At the PBEsol level, Mg3YCu3 [P63/m] shows a formation energy of -0.1 eV atom⁻¹.

At the PBEsol level, Ba2CN2Br2 [C2/m] shows a shear modulus (VRH average) of 11.10 GPa, a Hill-averaged Young's modulus of 30.25 GPa, a Voigt-Reuss-Hill Poisson ratio ν_VRH of 0.363, a polycrystalline longitudinal sound velocity of 3.433 km/s, a transverse sound velocity vt of the polycrystalline aggregate of 1.594 km/s and a Debye temperature from elastic constants of 180.9 K.

According to SG4, the V_{In}^0 defect (site 2 of 4) in In7AsSb6 [I-4m2, No. 119] (28-atom supercell) has a theoretical ε(lowest unoccupied) − ε(highest occupied) of 0.000 eV.

At the PET-OMat-S (machine-learned potential) level, Co4Pd8Ni3Pt [R3m, No. 160] shows an average volume per atom of 14 Å^3/atom.

According to vdW-DF3-opt2, the Cl_{S} defect in CuIn3P2S2 [P-4m2, No. 115] (1 in every 8 substituted) has a substitutional energy of 0.4 eV.

At the MEAM (force field) level, MnFe3Co [Cm, No. 8] shows a shear modulus (VRH average) of 70.92 GPa, a Hill-averaged Young's modulus of 187.8 GPa, a Voigt-Reuss-Hill Poisson ratio ν_VRH of 0.324, a polycrystalline longitudinal sound velocity of 5.826 km/s, a transverse sound velocity vt of the polycrystalline aggregate of 2.971 km/s and a Debye temperature from elastic constants of 437.4 K.

According to r2SCAN, a (001) slab of SiGe [P4122, No. 91] (slab thickness 6.9 Å, H-passivated) has an electron affinity (EA) of 3.4 eV.

At the HSEsol level, the Cd_{Bi} defect in LaNiBi [P63/mmc, No. 194] (1 in every 12 substituted) shows a density of states within about 0.4 eV of the Fermi energy of 0.346 states/eV per atom.

At the PBEsol level, HgZn5Se2Te4 [P3, No. 143] shows a formation energy of -0.4 eV atom⁻¹.

According to LDA, TaNb2 [I4/mmm] has a density of states within about 0.2 eV of the Fermi energy of 1.493 states/eV per atom and an average electron speed at the Fermi level of 4.589 10⁵ m/s.

At the HSE06 level, a (11-20) slab of CaNiSi2 [P63/mmc, No. 194] (slab thickness = 5.8 Å) (remark: doubtful) shows a density of states within about 0.2 eV of the Fermi energy of 0.372 states/eV per atom.

According to r2SCAN+SOC, the V_{Pd}^0 defect in YPdAuIn [F-43m, No. 216] (32-site supercell, all Δμ = 0 relative to the elemental phases) (remark: doubtful: it includes the strain energy of another functional's geometry) has a formation energy E_f of 0.8 eV.

At the LDA level, Sc4TiAs5 [I4/m, No. 87] shows a density of states within about 0.4 eV of the Fermi energy of 0.366 states/eV per atom.

At the r2SCAN level, the Fe_{Al} defect in cubic TiAl3 (1 in every 24 substituted) shows a lattice parameter along the a axis of 3.943 angstrom, a mean dopant–neighbour distance over the 12 closest atoms of 2.743 angstrom and a relative variation of the volume per atom of -1.000 %.

At the WC level, Ag3AuAl2 [Amm2, No. 38] (remark: doubtful: it includes the strain energy of another functional's geometry) shows a mixing energy relative to Au2Al and Ag2Al in the I4/mmm structure of -14.69 meV atom⁻¹.

According to r2SCAN, the P_{O} defect (4-fold site) in Ba4Ta2O9 [P63/m, No. 176] (1 in every 18 substituted) (remark: doubtful: differences from other cells or methods may come from unequal k-meshes, smearings or other settings) has a highest spin moment of any atom of 0.508 Bohr magnetons.